Within r2SCAN, the Mössbauer signal from 119Sn nuclei in Li2ZnSnSe4 (Pc, no. 7) is found to have an isomer shift against CaSnO3 or SnO2 (Sn) of 1.54 mm/s, a quadrupole splitting (Sn) of -0.08 mm/s, a field gradient Vzz (Sn) of 0.87 ×10²¹ V/m² and a field gradient's asymmetry (Sn) of 0.66.
Within r2SCAN, the Mössbauer signal from 119Sn nuclei in YCuSnSe3 (P2_1/m, no. 11) is found to have an isomer shift against CaSnO3 or SnO2 (Sn) of 3.98 mm/s, a quadrupole splitting (Sn) of -0.27 mm/s, a field gradient Vzz (Sn) of 2.90 ×10²¹ V/m² and a field gradient's asymmetry (Sn) of 0.91.